Calculated properties

When CaMnSiS4 in I222 is calculated with DFT (r2SCAN), the shear modulus is 17 GPa and the Young's modulus is 43 GPa.
When CdIn3AsSe4 in C2221 is calculated with r2SCAN+rVV10, the static dielectric constant is 11.
We ran r2SCAN+rVV10 on Sc2HfSe6 in P-31m and found that its formation energy is -1.5 eV/atom.
We ran HSE06 with spin-orbit coupling where it matters, at 300 K on cesium germanium chloride in I-43m (carriers: holes) and found that its density-of-states mass of the holes in HSE06 is 0.21 mₑ.
When Tc3N in P-6m2 (spin-orbit: if heavy) is calculated with linear response in r2SCAN, the electron-phonon coupling λ is 0.52.
We ran Boltzmann equation in PET-MAD, on a structure that the potential relaxed and DFT didn't on SrMg2Mo3O12 in R-3c (temperature: 300) and found that its share of the lattice thermal conductivity that is tunnelling between modes at 300 K by the Boltzmann equation in a learned potential is 49.93 %, its share of the heat-carrying phonons' scattering that is by four-phonon collisions at 300 K by the Boltzmann equation in a learned potential is 28.1 %, its free path beyond which half of the heat is carried at 300 K by the Boltzmann equation in a learned potential is 2.2 nm, its lattice thermal conductivity along a at 300 K by the Boltzmann equation in a learned potential is 1.14 W/(m K), its lattice thermal conductivity along b at 300 K by the Boltzmann equation in a learned potential is 1.14 W/(m K) and its lattice thermal conductivity along c at 300 K by the Boltzmann equation in a learned potential is 1.14 W/(m K).
We ran r2SCAN+U on AlV7O16 in C2/c and found that its shear modulus is 106 GPa and its Young's modulus is 270 GPa.
When Pb2UO2(PO4)2 in P-1 is calculated with derived from AMSET without the carriers' screening of phonons (r2SCAN's bands fitted to HSE06's, with spin-orbit coupling), and from the phonons' Boltzmann equation (r2SCAN), the peak figure of merit with electrons at 900 K for the lattice scaled from 300 K is 0.